Simulation summary

r2SCAN predicts that a Ga atom (bonded to 5 O at 1.89 to 1.99 Å) in amorphous InGaZnO4 cooled from the melt at 3 K/ps (defect-free, quenched sample 4) (remark: such values missed their lab check; a learned potential made the glass) has a quadrupole coupling C_Q of ⁷¹Ga of 14.9 MHz and a field-gradient asymmetry η of 0.88.